Calculated properties

At the rev-vdW-DF2 level, a substitutional Sb impurity at a lattice site 3.0 Å beneath the (100) surface of Mo shows a h_Sb above the clean-surface top atomic plane of -3.05 angstrom, a displacement Δr of Sb from its nominal lattice site of 0.02 angstrom, a Sb–Mo nearest-neighbour distance of 2.77 angstrom, a Sb Bader charge of -0.29 e and a maximum atomic displacement d_max in the host of 0.08 angstrom.